PBEsol with a finer k-mesh on r²SCAN+rVV10 geometries gives a shorted capacitor of polar (Pca21) Hf0.5Zr0.5O2 (111) between Pt(111) electrodes (6 cation planes thick, ordered alloy, fcc Pt strained to fit the film, abrupt single-domain model, polarization counted from cubic fluorite, with 1/2 H added for each outermost cation at its top interface, polarized away from the top interface) (remark: not checked against measurements; an electrode reconstructed in the reference capacitor; includes any change in the interface's reconstruction) a ΔE relative to the stoichiometric interface, H2 reference at 0 K, uncorrected of -0.44 eV per H added.

LDA on r²SCAN+rVV10 geometries predicts that a ferroelectric o-phase (Pca21) ZrO2 (001) layer between two grounded W (110) contacts (8 cation planes thick, bcc W strained to fit the film, abrupt single-domain model, polarization counted from cubic fluorite, with 1/2 H added for each outermost cation at its top interface, polarized toward the top interface) (remark: not checked against measurements; includes any change in the interface's reconstruction) has a ΔE relative to the stoichiometric interface, H2 reference at 0 K, uncorrected of -0.85 eV per H added.